According to rev-vdW-DF2, GeSiTe3 [No. 146] has a ρ of 4.90 g/cm3 and an energy above the convex hull of competing phases of 62 meV per atom.

At the PBEsol level, AlZnPS [No. 160] shows a ρ of 3.25 g/cm3 and an energy above the convex hull of competing phases of -7 meV per atom.

At the r²SCAN level, Ru2TaSc [No. 225] shows a ρ of 11.22 g/cm3, an energy above the convex hull of competing phases of -58 meV per atom, a cohesive energy of 6.82 eV/atom and a density of states at the Fermi level of 0.10 per eV per atom.

At the r²SCAN level, MgCu2SiSeS3 [No. 8] shows a ρ of 3.80 g/cm3, an energy above the convex hull of competing phases of 15 meV per atom and a cohesive energy of 3.99 eV/atom.

According to r²SCAN+rVV10, Al4Te2Se3 [No. 12] has a ρ of 4.93 g/cm3, an energy above the convex hull of competing phases of 205 meV per atom, a cohesive energy of 3.68 eV/atom and a density of states at the Fermi level of 0.23 per eV per atom.

According to r²SCAN+U, NiNb2O10Se2 [No. 2] has a ρ of 4.75 g/cm3 and an energy above the convex hull of competing phases of 27 meV per atom.

According to r²SCAN+rVV10, Ga4GeSb2S [No. 121] has a ρ of 5.18 g/cm3, an energy above the convex hull of competing phases of 54 meV per atom and a cohesive energy of 3.34 eV/atom.

At the r²SCAN level, Tl2Mg4La [No. 58] (NSP calculation) shows a ρ of 6.07 g/cm3, a cohesive energy of 2.39 eV/atom and a density of states at the Fermi level of 0.294 per eV per atom.

At the vdW-DF-cx level, AlSiTe3 [P-31m] shows a ρ of 5.10 g/cm3 and an energy above the convex hull of competing phases of -46 meV per atom.

At the r²SCAN+rVV10 level, Zr4BaTe8 [No. 166] shows a ρ of 5.43 g/cm3, an energy above the convex hull of competing phases of 39 meV per atom, a cohesive energy of 4.74 eV/atom and a density of states at the Fermi level of 0.38 per eV per atom.

According to vdW-DF-cx, BiTl2Au [No. 63] has a ρ of 12.13 g/cm3, an energy above the convex hull of competing phases of 42 meV per atom and a density of states at the Fermi level of 0.39 per eV per atom.

At the r²SCAN level, CuK2P [No. 63] shows a ρ of 2.76 g/cm3, an energy above the convex hull of competing phases of -28 meV per atom and a cohesive energy of 2.69 eV/atom.

According to r²SCAN, Y3Cu2Ga9 [Immm] has a ρ of 6.80 g/cm3, an energy above the convex hull of competing phases of 17 meV per atom, a cohesive energy of 3.80 eV/atom and a density of states at the Fermi level of 0.38 per eV per atom.

At the r²SCAN level, Sn6PdBa2 [No. 164] shows a ρ of 6.91 g/cm3, an energy above the convex hull of competing phases of 51 meV per atom, a cohesive energy of 3.64 eV/atom and a density of states at the Fermi level of 0.36 per eV per atom.

According to r²SCAN, Ga2Sr3P4 [No. 15] has a ρ of 3.89 g/cm3, an energy above the convex hull of competing phases of -13 meV per atom and a cohesive energy of 3.79 eV/atom. In the lab, it shows a density of 3.931 g/cm³ (monoclinic, single crystal, 200 K, X-ray density).

At the r²SCAN level, Cd2HgS3 [No. 9] shows a ρ of 5.64 g/cm3, an energy above the convex hull of competing phases of 15 meV per atom and a cohesive energy of 2.52 eV/atom.

According to r²SCAN, LaWN3 [R3c] has a ρ of 9.35 g/cm3, an energy above the convex hull of competing phases of -93 meV per atom and a cohesive energy of 6.47 eV/atom.

According to r²SCAN+U, triclinic VFeO4 has a ρ of 3.64 g/cm3 and an energy above the convex hull of competing phases of 0 meV per atom. Experimentally, VFeO4 (P-1) has a density of 3.68 g/cm³.

According to r²SCAN+rVV10, LiFeP [P4/nmm] has a ρ of 3.76 g/cm3, an energy above the convex hull of competing phases of -13 meV per atom, a cohesive energy of 3.95 eV/atom and a density of states at the Fermi level of 0.11 per eV per atom.

According to r²SCAN, MoZn3 [I4/mmm] has a ρ of 8.46 g/cm3, an energy above the convex hull of competing phases of 271 meV per atom, a cohesive energy of 2.32 eV/atom and a density of states at the Fermi level of 0.47 per eV per atom.

According to r²SCAN, BiSc2O [No. 129] has a ρ of 6.49 g/cm3, an energy above the convex hull of competing phases of 426 meV per atom, a cohesive energy of 4.93 eV/atom and a density of states at the Fermi level of 0.43 per eV per atom.

According to r²SCAN+rVV10, ZnCsCl3 [No. 12] has a ρ of 3.39 g/cm3, an energy above the convex hull of competing phases of 12 meV per atom and a cohesive energy of 3.11 eV/atom.

According to r²SCAN, Pd2Zr [No. 139] has a ρ of 9.79 g/cm3, an energy above the convex hull of competing phases of 11 meV per atom, a cohesive energy of 5.41 eV/atom and a density of states at the Fermi level of 0.58 per eV per atom.

According to r²SCAN, Ti2NiO5 [No. 63] has a ρ of 4.34 g/cm3, an energy above the convex hull of competing phases of 34 meV per atom and a cohesive energy of 6.29 eV/atom.